First-principles data

r2SCAN+rVV10 predicts that cubic RuAl(110) on an antifluorite K₂S(110) substrate (remark: this method failed a lab check: work of separation) has an interface separation energy of 0.998 J m⁻². r2SCAN+rVV10 gives Ni2CrS4 (space group Imma) a formation energy of -0.69 eV/atom. r²SCAN predicts that Cu2AlBSe4 (space group I-4) (partner: Ag(001), face: (1 0 2)) has a r2SCAN work of adhesion to Ag(001) of 0.43 J m⁻² and a ratio of work of adhesion to work of cohesion for the interface with Ag(001) (DFT-r2SCAN) of 0.22. HSE06+SOC gives the junction between In₀.₅Al₀.₅As₀.₅₆₂₅P₀.₄₃₇₅ and InAs₀.₆₂₅P₀.₃₇₅, (001) orientation, at the in-plane lattice constant of InP a band offset CBM(InAs₀.₆₂₅P₀.₃₇₅) − CBM(In₀.₅Al₀.₅As₀.₅₆₂₅P₀.₄₃₇₅) of -0.709 eV, a band offset VBM(In₀.₅Al₀.₅As₀.₅₆₂₅P₀.₄₃₇₅) − VBM(InAs₀.₆₂₅P₀.₃₇₅) of -0.316 eV, a calculated bandgap of In₀.₅Al₀.₅As₀.₅₆₂₅P₀.₄₃₇₅ of 1.72 eV and a calculated bandgap of InAs₀.₆₂₅P₀.₃₇₅ of 0.697 eV. r²SCAN predicts that Rh₂PrSi₂ (space group No. 139) has an atomic volume of 17.2 Å^3/atom. r2SCAN+rVV10 predicts that antiperovskite Ti₃InN(100) on a trigonal Ta₂C(01-11) substrate has an interface separation energy of 4.22 J m⁻², a shortest nearest-neighbor distance across the interface of 2.14 angstrom and a contact potential Vc of -0.907 eV. r²SCAN predicts that Hf/Ge(001) has an interface energy E_int of -0.975 J m⁻². r2SCAN+rVV10 predicts that bcc W(110) on a cubic Co₂MnGa(110) substrate has an interface separation energy of 5.26 J m⁻², a shortest nearest-neighbor distance across the interface of 2.45 angstrom and a contact potential Vc of -0.0215 eV. r2SCAN+rVV10 with HSE06 band edges predicts that perovskite LaLuO₃(100) on an orthorhombic LaInO₃(100) substrate has a band offset VBM(LaLuO₃) − VBM(LaInO₃) of -0.156 eV and a band offset CBM(LaLuO₃) − CBM(LaInO₃) of 2.05 eV. r2SCAN+rVV10 gives tetragonal ZrSiSe(001) on a γ-Sr₂GeSe₄(100) substrate a shortest nearest-neighbor distance across the interface of 3.17 angstrom and an interface dipole Δ of 0.436 eV. HSE predicts that AlZnAsSe (space group No. 31) has a calculated smallest direct gap of 2.49 eV and a calculated band gap with SOC of 2.41 eV. r2SCAN with HSE06 band edges gives Tl/Si(001) an electron Schottky barrier of 0.662 eV and a hole Schottky barrier of 0.457 eV.